Computed values

When the (0001) surface plane of hexagonal niobium disilicide (4.4-Å-thick slab) is calculated with r2SCAN, the WF is 4.35 eV. When NbSi2 (P6222) is measured, the work function is 4.34 eV.